{"formula": "WTa", "sg": "R-3m", "xc": "WC", "remark": "doubtful: it includes the strain energy of another functional's geometry", "relative energy E_rel (reference: Cmmm structure) [meV/atom]": 400.9}
{"formula": "TiMo", "sg": "R-3m", "xc": "PET-OMat-S (machine-learned potential)", "relative energy E_rel (reference: Cmmm structure) [meV/atom]": 251.3}
{"formula": "FeRu", "sg": "R-3m", "xc": "vdW-DF2", "remark": "not the ground state; doubtful: it includes the strain energy of another functional's geometry", "relative energy E_rel (reference: Cmmm structure) [meV/atom]": -10.46}
{"formula": "ZnMg3O4", "sg": "P4/mmm", "xc": "MACE-MPA-0 (machine-learned potential)", "relative energy E_rel (reference: Cmmm structure) [meV/atom]": 4.56}
{"formula": "B2 WMo", "sg": "Pm-3m", "xc": "SevenNet-0 (machine-learned potential)", "relative energy E_rel (reference: Cmmm structure) [meV/atom]": 11.71}
{"formula": "Zr2Ag", "sg": "Fd-3m", "xc": "MEAM (force field)", "relative energy E_rel (reference: Cmmm structure) [meV/atom]": -42.26}
{"formula": "FeCo", "sg": "R-3m", "xc": "WC", "remark": "doubtful: it includes the strain energy of another functional's geometry", "relative energy E_rel (reference: Cmmm structure) [meV/atom]": 65.17}
{"formula": "MnW", "sg": "R-3m", "xc": "MACE-MPA-0 (machine-learned potential)", "remark": "not the ground state", "relative energy E_rel (reference: Cmmm structure) [meV/atom]": 235.2}
{"formula": "Fe3Mn", "sg": "P4/mmm", "xc": "MEAM (force field)", "relative energy E_rel (reference: Cmmm structure) [meV/atom]": 8.06}
{"formula": "HfSi", "sg": "Cmcm", "xc": "PET-MAD-S 1.6 (machine-learned potential)", "relative energy E_rel (reference: Cmmm structure) [meV/atom]": -9.20}
{"formula": "AlAu", "sg": "Pm-3m", "xc": "AM05", "remark": "doubtful: it includes the strain energy of another functional's geometry", "relative energy E_rel (reference: Cmmm structure) [meV/atom]": 8.07}
{"formula": "Co3Fe", "sg": "Pm-3m", "xc": "MACE-MPA-0 (machine-learned potential)", "relative energy E_rel (reference: Cmmm structure) [meV/atom]": -0.62}
{"formula": "SbNbO4", "sg": "P2_1/c", "xc": "WC", "remark": "doubtful: it includes the strain energy of another functional's geometry", "relative energy E_rel (reference: Cmmm structure) [meV/atom]": -166.1}
{"formula": "Ta2O5", "sg": "Cmmm", "case": "starting from the P2/m structure", "xc": "PBE", "remark": "doubtful: it includes the strain energy of another functional's geometry", "relative energy E_rel (reference: Cmmm structure) [meV/atom]": -0.03}
{"formula": "Nb2O5", "sg": "Pmmn", "xc": "PBEsol", "relative energy E_rel (reference: Cmmm structure) [meV/atom]": -12.99}
{"formula": "InCd", "sg": "Pm-3m", "xc": "PET-OMAD-S (machine-learned potential)", "relative energy E_rel (reference: Cmmm structure) [meV/atom]": 21.74}